Calculated properties

Task: estimate the HSE06 on r2SCAN+rVV10 geometries result for zinc blende ZnO doped with La on 4.17% of cation sites, charge-compensated by cation vacancies on 2.08% of cation sites (stress-free, one quasi-random Zn45La2O48 cell) (remark: not checked against measurements).
Answer: ΔE_VBM with respect to the wurtzite phase (aligned at anion sites) 0.01 eV and shift of the conduction band minimum from its wurtzite-phase value, referenced to the anions -0.11 eV

Task: estimate the r²SCAN result for an In atom (bonded to 6 O; 2.49 Å from the defect) at interstitial H (charge +1; as a hydroxyl; nearest metals Ga at 2.3 Å, In at 2.5 Å, Zn at 2.5 Å, In at 2.8 Å and In at 3.4 Å) in InGaZnO4 in the amorphous phase (remark: not checked against measurements; a learned potential made the glass; includes a lasting rearrangement of the glass; without the cell's charged background, about 0.2 eV higher per unit of positive charge; with the core hole its sign may differ).
Answer: initial-state In 1s core-level binding energy shift relative to the In average in the defect-free film -0.32 eV and initial-state indium 1s core-electron binding energy minus that of the same atom without the defect -0.21 eV

Task: estimate the PBEsol at r2SCAN's lattice result for a pair made of antisite Si on the C sublattice and substitutional vanadium on the Si site in 4H-silicon carbide (space group P6_3mc) (4H polytype, charge +3, Cs symmetry, local vibrational mode: the 2nd highest of 4, mostly of atoms other than the defect's Si, in a phonon gap) (remark: its lab check passed, but had no case like this).
Answer: wave number within the harmonic approximation 681 cm⁻¹

Task: estimate the r²SCAN result for the C interstitial near the SiO2/4H-SiC(1-100) interface (1.1 Å into the amorphous SiO2 from interface 1, bonded to 1 C + 1 O at charge +2, bonded to 1 O at charge -2) (remark: one site in one model; includes a wider rearrangement of the stack; its rebonding leaves an atom further out short of a bond; the same calculation in HSE06 missed its lab check).
Answer: +1/0 trap level above the valence band edge of 4H-SiC 1.15 eV and 0/-1 trap level above the valence band edge of 4H-SiC 2.33 eV

Task: estimate the r²SCAN result for an O atom (bonded to 3 In; to 3 In and 1 Ga without the defect; 2.46 Å from the defect) at an O vacancy (charge +2; the missing O was bonded to 4 In; nearest metals In at 2.5 Å, In at 2.6 Å, In at 2.7 Å, In at 2.8 Å and Ga at 2.9 Å) in amorphous oxide of In and Ga in the atomic ratio 3:1 (remark: such values missed their lab check; a learned potential made the glass).
Answer: ¹⁷O QCC (C_Q) 5.46 MHz and quadrupole asymmetry parameter η 0.78

Task: estimate the DD-r2SCAN result for Ni_i in monoclinic hafnia (net spin 1 μB at charge +3 and 0 μB at charge +2) (remark: the host also self-traps holes; such values missed their lab check).
Answer: classical (Franck-Condon) emission energy for radiative hole capture at charge +2 0.22 eV and vertical photoionization energy for hole emission from charge state +3 2.02 eV

Task: estimate the r2SCAN+rVV10//rev-vdW-DF2 result for Zr(CH3O) at Al-terminated ZrAl3(110) (D0₂₃ phase) (remark: the same calculation in rev-vdW-DF2 missed its lab check).
Answer: formation energy referenced to solid Zr and gas-phase CH4, H2O and H2 -0.63 eV

Q: What does harmonic transition-state theory on optB88-vdW//rev-vdW-DF2 give for the splitting of surface-bound H2O2 into surface-bound OOH and one hydrogen adatom on rhodium (111) precovered with methylcyclopentadienyl at an areal density of 1.9 nm⁻² (1.57 nm² cell) (remark: the same calculation in rev-vdW-DF2 missed its lab check on clean surfaces' barriers; any barrier to entering the layer is left out)?
A: The log10(reaction probability per collision from the gas) at 300 °C, site blocking by the layer ignored is -0.1.

Task: estimate the r²SCAN result for a Zn atom (bonded to 4 O; to 5 O without the defect; 2.50 Å from the defect) at an O vacancy (charge +2; the missing O was bonded to 2 In and 2 Zn; nearest metals Zn at 2.1 Å, In at 2.4 Å, Zn at 2.5 Å, In at 2.7 Å and In at 3.2 Å) in amorphous oxide of In and Zn in the atomic ratio 2:1 (remark: not checked against measurements; a learned potential made the glass; without the cell's charged background, about 0.2 eV higher per unit of positive charge; with the core hole its sign may differ).
Answer: initial-state Zn 1s core-level binding energy shift relative to the Zn average in the defect-free film 0.65 eV and initial-state zinc 1s core-electron binding energy minus that of the same atom without the defect 0.56 eV

Q: What does HISS give for oxygen vacancy near the a-La2O3/a-SiO2 interface (2.4 Å into the amorphous La2O3 from interface 1, at a site bonded to 3 La) (remark: one site in one model; the glass itself may hold the carrier; the same calculation in HSE06 missed its lab check)?
A: The +1/0 trap level above the valence band edge of amorphous La2O3 is 4.38 eV and the 0/-1 trap level above the valence band edge of amorphous La2O3 is 4.86 eV.

Q: What does transition-state theory on RPBE give for an isolated In adatom at the A step of stepped Co(0001) (square microfacet) (remark: the same calculation in r2SCAN+rVV10 missed its lab check on barriers; only a scale, as the barrier is under 3 kT)?
A: The adatom jump rate per path on the terrace at 25 °C is 3.5e+11 s⁻¹, the adatom jump rate per path on the terrace at 100 °C is 3.8e+11 s⁻¹, the adatom jump rate per path on the terrace at 250 °C is 4.1e+11 s⁻¹ and the adatom jump rate per path on the terrace at 400 °C is 4.4e+11 s⁻¹.

Q: What does r2SCAN on r2SCAN+rVV10 geometries give for the reaction Si-O + HCl → Si-Cl + H-O of one molecule with one Si-O bond in amorphous SiOₓ with x = 1.75 (modelled as Si40O70) (at one 1.64 Å bond picked for a low product, with the attacked Si bonded to 3 O and 1 Si, and the leaving O to 2 Si at an angle of 139° to the bond) (remark: barely checked against measurements; the glass is a bond-switching model; probably about 0.2 eV too low, to judge by coupled cluster on molecules)?
A: The transition-state energy relative to the gas-phase molecule and pristine glass is 1.42 eV and the reaction barrier measured from the molecule's most stable state beside the bond is 0.49 eV.